DFT results

Calculations on the v_Ge-v_Si complex in zinc-blende SiGe (F-43m, No. 216) (an ordered alloy, charge -1, spin 1/2, about C1 symmetry, nucleus: Si with 3 Ge at 2.40 to 2.51 Å, 5.75 Å from the atom with the most spin) with PBEsol on HSE06 geometries (remark: the ground state is unsure; sensitive to the k-mesh) yield a net spin on the atom (in its Voronoi cell) of 0.005 electrons. With PBE0-D3(BJ)//ωB97X-D3(BJ), we obtain for the gas-phase oxidative addition Rh(C2H4)Cp + SiH2Cl2 → RhH(SiHCl2)(C2H4)Cp (remark: the same calculation in ωB97M-V missed its lab check on transition metals' reaction enthalpies) a reaction enthalpy at 298 K of -207.8 kJ/mol. With B2GP-PLYP-D3(BJ)//ωB97X-D3(BJ), we obtain for the gas-phase dissociative electron attachment e⁻ + In(EtCp)Me → In(EtCp) + CH3⁻ (remark: not checked against measurements) a thermochemical threshold energy at 0 K of 0.19 eV. Calculations on P at a vacancy trap site in ruthenium metal (Ru) (P63/mmc, No. 194) (vacancies in equilibrium, under 1 bar of P2, if no compound forms) with r2SCAN+rVV10 on rescaled r2SCAN geometries (remark: not checked against measurements; beyond the dilute limit, so only a formal value) yield a log10 of the solubility in P atoms per host atom (100 °C) of 7.2, a log10 of the solubility in P atoms per host atom (400 °C) of 2.5 and a log10 of the solubility in P atoms per host atom (800 °C) of 0.4. With transition-state theory on rev-vdW-DF2//r2SCAN+rVV10, we obtain for tetrakis(dimethylamido)hafnium adsorbed on a full inhibitor layer of ethanol (bound by EtOH + OH* → C2H5O* + H2O; 5.9 per nm²) on amorphous HfO2 with 6.7 OH per nm² (1.19 nm² cell) (remark: not checked against measurements; one patch of a glass that a learned potential made; with estimated vibrations) a log10 of the rate constant of molecular desorption in s⁻¹ (150 °C) of 12.3. With PBEsol, we obtain for the band of the bend of GeH bonded to two Ge (one mode per cell) at the reacting site after the step GeH3* → GeH* + H2(g) (at two bonded surface atoms (Ge-GeH3 and Ge-H)) on otherwise H-passivated (110) surface of Si (1.3 nm² cell) (remark: not checked against measurements; the product may have lower forms; rough, from few k-points) an infrared intensity (per cell, summed over both in-plane directions) of 250 km/mol. Calculations on F on O's site in amorphous In-Ga-Zn oxide (In:Ga:Zn = 4:2:3) (charge -1, as a fluoride ion, with two electrons trapped near it, with F bonded to Zn at 2.06 Å, In at 2.13 Å, In at 2.24 Å) with r²SCAN (remark: a learned potential made the glass; the ion has left its site, so it's more like an interstitial near a neutral vacancy; in a larger cell the conduction band may take its electrons) yield a highest harmonic wavenumber of the defect's atoms, with the host held of 416 cm-1 and a Bader charge of that F of -0.80 e. With ωB97X-D3(BJ), we obtain for the gas-phase protolysis Cu(Me-amd) + HCl → CuCl + HMe-amd (HMe-amd: N,N'-dimethylacetamidine, Me-amd: N,N'-dimethylacetamidinate) a reaction entropy at 298 K and 1 bar of 14.5 J/(mol K) and a zero-point contribution to the reaction enthalpy of 15.1 kJ/mol. With rev-vdW-DF2, we obtain for CCN* on Al/Rh-terminated RhAl(110) a shortest bond from adsorbate C to surface Al of 1.98 Å, a shortest bond from adsorbate C to surface Rh of 2.37 Å, a C-C bond length within the adsorbate of 1.40 Å and a C-N bond length within the adsorbate of 1.17 Å. Calculations on B-doped layered hexagonal GaN (16.7% of cation sites, layers held flat) (clamped to the wurtzite phase's (0001) plane at -1% biaxial strain, one quasi-random Ga40B8N48 cell) with r²SCAN (remark: not checked against measurements) yield an energy relative to the wurtzite film of 413.4 meV per formula unit. With harmonic transition-state theory on optB88-vdW//rev-vdW-DF2, we obtain for loss of one I atom from adsorbed SiBr3I to the surface, forming SiBr3* and I*, on Si-terminated TaSi2(10-12) (remark: the same calculation in rev-vdW-DF2 missed its lab check on barriers; the surface itself rearranges) a log10 of the backward rate constant in s⁻¹ (300 °C, per site at unit coverages) of -2.1. Calculations on gaseous WO2(NMe2) (name: (dimethylamido)dioxotungsten) with ωB97X-D3(BJ) yield a Hirshfeld charge on the W atom of 0.72 e, a Hirshfeld charge on each O atom of -0.38 e, a Hirshfeld charge on the dimethylamido ligand of 0.04 e, a Hirshfeld spin population on the W atom of 0.99, a Hirshfeld spin population on each O atom of 0.01 and a Hirshfeld spin population on the dimethylamido ligand of 0.00. Calculations on N at the Σ11 (113)[1-10] symmetric tilt grain boundary of fcc Cu (most stable site, one solute atom per 0.85 nm²) with r²SCAN yield a shortest N-Cu distance from the solute of 1.99 Å, a Bader charge of the N solute of -1.24 e and a Voronoi volume of the N solute of 7.6 Å³. Calculations on the gas-phase reaction GaCl2(NHtBu) → GaCl2(NH2) + Me2C=CH2 with ωB97M-V//PBE0-D3(BJ) (remark: not checked against measurements) yield an activation enthalpy at 298 K (one step) of 291.3 kJ/mol, a Gibbs energy of activation at 298 K and 1 bar (one step) of 290 kJ/mol, a Gibbs energy of activation at 500 K and 1 bar (one step) of 289 kJ/mol and a Gibbs energy of activation at 700 K and 1 bar (one step) of 288 kJ/mol. Calculations on w-AlN:Sc with Sc at 8.33% of cation sites ((0001) film at +2% biaxial strain, one quasi-random Al44Sc4N48 cell) with PBEsol (remark: not checked against measurements) yield a lattice constant a of 3.213 Å and a lattice constant c of 4.910 Å. Calculations on an In atom (bonded to 5 O; 3.49 Å from the defect) at an O vacancy (charge +2; the missing O was bonded to 4 In; nearest metals In at 2.1 Å, In at 2.2 Å, In at 2.6 Å, In at 2.9 Å and In at 3.5 Å) in amorphous In-Ga-Zn-O (In:Ga:Zn = 2:1:1) with HSE06 on r2SCAN geometries (remark: such values missed their lab check, which had only other elements; a learned potential made the glass) yield a quadrupole coupling C_Q of ¹¹⁵In of 231 MHz. With r2SCAN+rVV10 + harmonic transition-state theory on rescaled r2SCAN geometries and vibrations, we obtain for F_i migration in nickel monoaluminide (NiAl) (Pm-3m, No. 221) (remark: not checked against measurements; most of the impurity would be trapped at vacancies, so a measured diffusivity would be lower) a log10 of the diffusivity in m²/s (100 °C) of -11.7, a log10 of the diffusivity in m²/s (400 °C) of -9.7, a log10 of the diffusivity in m²/s (800 °C) of -8.7, an activation energy of diffusion (Arrhenius slope at 400 °C) of 0.34 eV and a log10 of the diffusion prefactor D0 in m²/s (400 °C) of -7.1. Calculations on polar orthorhombic (Pca21) HfO2 with La on 12.5% of the cation sites, Ge on 6.25% of the cation sites and compensating vacancies on 3.12% of the O sites (stress-free, one quasi-random Hf26La4Ge2O62 cell) with r2SCAN+rVV10 (remark: not checked against measurements; the polar phase is strongly distorted) yield a calculated band gap (counting any defect levels) of 4.27 eV. With ωB97M-V//ωB97X-D3(BJ), we obtain for the gas-phase unimolecular decomposition of the PHCl2 cation to PHCl + Cl⁺ (remark: not checked against measurements) a dissociation energy at 0 K of 6.73 eV. With r2SCAN+rVV10, we obtain for HfCp2Cl2 adsorbed on TiN(111), with a full layer of O in the places of the next N, and H on one O in three (coverage 1.08 per nm², intact) (remark: an idealized termination) a deformation energy of the surface of 0.03 eV, a deformation energy of the adsorbate of 0.03 eV, an interaction energy of the deformed adsorbate and surface of -1.10 eV and a nonlocal dispersion term of the adsorption energy of -0.60 eV. With HSE06//r2SCAN+rVV10, we obtain for the removal of one surface atom as AlF3(g) on restructured a-Al2O3 with OH groups after adsorption of 7.2 HF molecules per nm² (1.11 nm² cell) (remark: not checked against measurements; a rebuilt layer, which a real surface needn't reach; an upper bound; one patch of a glass that a learned potential made) a removal energy (at the easiest site found, with any ligands taken from the surface) of 2.84 eV. Calculations on Mo interstitial within a freestanding 2H-MoSe2 monolayer with r2SCAN+rVV10 (remark: the same atoms are lower as another defect; not checked against measurements) yield a binding energy of the free neutral atom to the sheet (positive if bound) of 1.40 eV. With r2SCAN+rVV10, we obtain for HF on the α-cristobalite SiO2(101) facet with 4.9 F atoms per nm² (coverage 0.61 per nm², intact) (remark: not checked against measurements) an adsorption energy (negative if bound) of -0.27 eV. With r2SCAN on rescaled PBEsol geometries, we obtain for an isolated 1.78 nm thick (0001) slab of cobalt metal (Co) (P63/mmc, No. 194) (9 atomic layers) (remark: this method missed its lab check on elements' work functions) a work function of 4.94 eV. Calculations on Co_C in AlTa2C (P63/mmc, No. 194) with optB86b-vdW on r2SCAN geometries (remark: not checked against measurements) yield a solution energy (against bulk Co and diamond) of 4.65 eV. With PBEsol on r2SCAN+rVV10 geometries, we obtain for a free-standing (001) film of 4 cation layers cut from non-polar orthorhombic (Pbcn) Hf0.5Zr0.5O2 (indexed on a 5.0 × 5.7 × 5.2 Å cell, Hf and Zr in alternate planes, bare) (remark: not checked against measurements) a surface energy (mean of both faces) of 1.58 J/m2, an energy relative to the bulk monoclinic (P21/c) phase of 842.0 meV per cation, an energy of the crystal that it was cut from relative to the bulk monoclinic (P21/c) phase of 146.6 meV per cation and a magnitude of the difference between its faces' vacuum levels of 0.00 eV. With HSE06, we obtain for Li_Mg in magnesium aluminum oxide spinel (Fd-3m, No. 227) (remark: a lower state may be missing; the host's gap may be too narrow; not checked against measurements) a transition level above valence band (0/-1) of 0.95 eV and a transition level below conduction band (0/-1) of 6.23 eV. Calculations on the reaction Al(acac)(CH3)* → Al(CH3)* + acac* on Al-terminated θ-CuAl2(001) (acac: acetylacetonate) with harmonic transition-state theory on RPBE//rev-vdW-DF2 (remark: the surface itself rearranges) yield a log10 of the forward rate constant in s⁻¹ (200 °C) of -0.9, a log10 of the forward rate constant in s⁻¹ (300 °C) of 1.5, a log10 of the forward rate constant in s⁻¹ (400 °C) of 3.3 and a log10 of the backward rate constant in s⁻¹ (300 °C, per site at unit coverages) of 4.4. With r²SCAN, we obtain for wz-AlN:Zn,Mo with 12.5% Zn and 4.17% Mo as percentages of all cation sites (stress-free, one quasi-random Al40Zn6Mo2N48 cell) (remark: the same calculation in r2SCAN+rVV10 missed its lab check) an electromechanical coupling kt² of 6.3 %. With transition-state theory on HSE06-D3(BJ)//r2SCAN+rVV10, we obtain for the reaction N-H* + SiH3(NiPr2) → N-SiH3* + HNiPr2 (SiH3(NiPr2) = (diisopropylamino)silane) on amorphous Si3N4 surface with 4.3 NH2 nm⁻² and 4.3 NH nm⁻² (1.16 nm² cell, gas at 10 Pa) (remark: r2SCAN+rVV10 missed its lab check on sticking probabilities; a lower path may exist; its edge-sharing tetrahedra may be unusually reactive; one patch of a glass that a learned potential made; the slab has a lower form) a Arrhenius activation energy of the reaction from the adsorbed state (250 °C) of 1.08 eV, a log10 of the rate constant of the reaction from the adsorbed state in s⁻¹ (250 °C) of 1.0, a log10 of the reverse rate constant in s⁻¹ (250 °C) of -1.9 and a log10 of the reaction probability per collision (250 °C) of -10.0. With CCSD(T)//ωB97X-D3(BJ), we obtain for the Br-loss channel forming SbF⁻ in DEA to gaseous SbFBr (remark: not checked against measurements) a thermochemical threshold energy at 0 K of 1.44 eV. Calculations on the gas-phase dissociation SiMe2F → SiMe2 + F with CCSD(T)//ωB97X-D3(BJ) (remark: not checked against measurements) yield a bond dissociation energy at 0 K of 5.49 eV.